Calculated properties

An atomically thin sheet of vanadium(III) oxide chloride (strained +2.4% along both in-plane axes) was studied in PET-OMat-S (machine-learned potential), where its energy relative to the unstrained cell equals 10.61 meV/atom and its mean in-plane stress, positive in tension equals 3.159 N/m.
Fe5Al3 [Cmmm] (+1.5% uniaxial strain along [001]) was studied in BEEF-vdW (remark: doubtful), where its energy relative to the unstrained cell equals 0.044 meV/atom and its uniaxial stress, positive in tension equals 0.705 GPa.
Within rVV10, C2N4O4Te3 [#15] (-2.4% strain applied along the [010] axis) is found to have an energy relative to the unstrained cell of 1.996 meV/atom and a uniaxial stress, positive in tension of -1.583 GPa.
alpha-bismuth triselenide (+1.5% strain applied along the [1-100] axis) was studied in GFN1-xTB (tight binding), where its energy relative to the unstrained cell equals 0.922 meV/atom and its uniaxial stress, positive in tension equals 0.776 GPa.
Within r²SCAN, inverse perovskite Sr3GeO [#62] (-2.4% strain applied along the [010] axis) is found to have an energy relative to the unstrained cell of 4.521 meV/atom and a uniaxial stress, positive in tension of -2.311 GPa.
Within PET-OMat-S (machine-learned potential), W2MnPtNi2 [P4mm] (+0.8% biaxial strain in the (100) plane) is found to have an energy relative to the unstrained cell of 1.251 meV/atom and a mean in-plane stress, positive in tension of 0.756 GPa.
Within MACE-MPA-0 (machine-learned potential), ErCoC [#131] (-0.8% strain applied along the [100] axis) is found to have an energy relative to the unstrained cell of 0.987 meV/atom and a uniaxial stress, positive in tension of -2.738 GPa.
Within GGA-PBEsol, scheelite-type potassium pertechnetate [#88] (+0.8% (001) biaxial strain) is found to have an energy relative to the unstrained cell of 0.084 meV/atom and a mean in-plane stress, positive in tension of 0.284 GPa.
Within r²SCAN, Cs2YScSe4 [#164] ((11-20) in-plane biaxial strain of +3.6%, no out-of-plane cell relaxation) is found to have an energy relative to the unstrained cell of 21.68 meV/atom and a mean in-plane stress, positive in tension of 2.948 GPa.
Within r²SCAN, Ga2STe2 [#44] (-0.75% (100) biaxial strain) is found to have an energy relative to the unstrained cell of 0.968 meV/atom and a mean in-plane stress, positive in tension of -0.575 GPa.
Within EAM (force field), PtPd2Al [#69] (-2% strain applied along the [100] axis) (remark: doubtful) is found to have an energy relative to the unstrained cell of 1.952 meV/atom and a uniaxial stress, positive in tension of -2.032 GPa.
Within PET-OMat-S (machine-learned potential), L10 FeNi (+2.4% [001] uniaxial strain, lateral dimensions fixed) is found to have an energy relative to the unstrained cell of 5.511 meV/atom and a uniaxial stress, positive in tension of 6.463 GPa.
InAl5As5Sb [#8] (-0.8% strain applied along the [010] axis) was studied in PET-OMat-S (machine-learned potential), where its energy relative to the unstrained cell equals 0.466 meV/atom and its uniaxial stress, positive in tension equals -0.730 GPa.
MgCd3Ga5 [#42] (+1.2% shear deformation between [100] and [001]) was studied in PET-OMat-S (machine-learned potential), where its energy relative to the unstrained cell equals 0.076 meV/atom and its shear stress equals 0.087 GPa.
Within PET-MAD-S 1.6 (machine-learned potential), Pb5CdSe3Te3 [#156] (-3% (11-20) biaxial strain) is found to have an energy relative to the unstrained cell of 11.21 meV/atom and a mean in-plane stress, positive in tension of -2.064 GPa.
Within PET-OMat-S+D3(BJ) (machine-learned potential), Ga6TeSe2S3 [#156] (+1% strain applied along the [1-100] axis) is found to have an energy relative to the unstrained cell of 0.614 meV/atom and a uniaxial stress, positive in tension of 0.822 GPa.